Computed values

1. Li₂SiS₃ (space group Cc, monoclinic), ion: Li, by: vacancy, directions: 1: r2SCAN (on a learned potential's structures, which DFT didn't relax again where its forces were small, with any size correction from that potential's own relaxations) migration barrier for Li by vacancies 0.26 eV
2. LiAc₂TaO₆ (space group P2₁/c, monoclinic), ion: Li, by: vacancy, directions: 1: r2SCAN (on a learned potential's structures, which DFT didn't relax again where its forces were small, with any size correction from that potential's own relaxations) migration barrier for Li by vacancies 3.96 eV
3. LiMgAlF₆ (space group P2, monoclinic), ion: Li, by: vacancy, directions: 1: r2SCAN (on a learned potential's structures, which DFT didn't relax again where its forces were small, with any size correction from that potential's own relaxations) migration barrier for Li by vacancies 0.56 eV